First-principles data

Formula, Symmetry, System, Functional, Remark, Electron effective mass [m_0]
ordered Sc0.5In0.5N, "Fd-3m, no. 227", -, PW91, -, 0.24
Li2AgCl3, Immm, +1.6% biaxial strain in the (100) plane, PBE, -, 0.44
HgClI, "P-4m2, no. 115", strained +4.5% in shear between [100] and [001], PBEsol+D3, -, 0.21
GaScMg3O6, "R3m, no. 160", strained +2.25% in shear between [1-100] and [0001], PBEsol, -, 0.47
ordered PbHf0.5Zr0.5O3, "P4/mmm, no. 123", -, AM05, doubtful, 0.26
α-V2O5, Pmmn, -, PBEsol, -, 2.53
LaSiGeTaO8, "I-4m2, no. 119", "+1.5% (100) biaxial strain, out-of-plane dimension fixed", PBE, doubtful, 2.34
Mg3SSeTe, "P3m1, no. 156", -, r2SCAN+rVV10, -, 0.23
Mg2HfSnO6, R3, -, PBE, -, 0.40
tetragonal LiH2N, -, strained +2.25% in shear between [001] and [110], PBE+D3(BJ), -, 0.56
nickel monoxide (NiO), "R-3m, no. 166", "(11-20) biaxial strain, ε = +3%", WC, doubtful, 0.98
nickel thiophosphate (NiPS3), "C2/m, no. 12", "+1% (001) biaxial strain, out-of-plane dimension fixed", LDA, doubtful: the gap is so narrow that the bands may be inverted, 1.21